First-principles data

With r2SCAN+rVV10, we obtain for a free-standing (010) film of 6 cation layers cut from polar orthorhombic (Pca21) HfO2 (polar axis c, 2×1 cell, bare) (remark: not checked against measurements) a mean bond length of O bound to 2 cations (at the face with the higher vacuum level) of 1.96 Å, a mean Bader charge of O bound to 2 cations (at the face with the higher vacuum level) of -1.22 e, a mean bond length of O bound to 3 cations (at the face with the higher vacuum level) of 2.12 Å, a mean Bader charge of O bound to 3 cations (at the face with the higher vacuum level) of -1.34 e, a mean bond length of O bound to 4 cations (at the face with the higher vacuum level) of 2.21 Å and a mean Bader charge of O bound to 4 cations (at the face with the higher vacuum level) of -1.37 e.
Calculations on a vacuum-separated Hf0.5Zr0.5O2 (100) slab containing 7 cation layers and constructed from the monoclinic structure (space group P21/c) (Hf and Zr in alternate planes, bare) with r2SCAN+rVV10 (remark: not checked against measurements) yield a mean bond length of O bound to 2 cations (at the face with the lower vacuum level) of 2.04 Å, a mean Bader charge of O bound to 2 cations (at the face with the lower vacuum level) of -1.27 e, a mean bond length of O bound to 3 cations (at the face with the lower vacuum level) of 2.08 Å and a mean Bader charge of O bound to 3 cations (at the face with the lower vacuum level) of -1.30 e.